Computed values

SiH3Cl adsorbate on Si-terminated CoSi2(111) bearing 9.9 Cl atoms nm⁻², supercell area of 1.12 nm²; rev-vdW-DF2 (remark: the surface itself rearranges; the layer has a lower arrangement that the search missed; may include a further rebuilding of the surface); adsorbate Si–H bond length: 1.49 angstrom; adsorbate Si–Cl bond length: 2.07 angstrom
SiH4 adsorbate on Si-terminated TaSi2(10-12) bearing 9.2 Cl atoms nm⁻², supercell area of 1.53 nm²; rev-vdW-DF2 (remark: the surface itself rearranges; an adsorbed state may be short-lived; the layer has a lower arrangement that the search missed; may include a further rebuilding of the surface; the layer is metastable); adsorbate Si–H bond length: 1.49 angstrom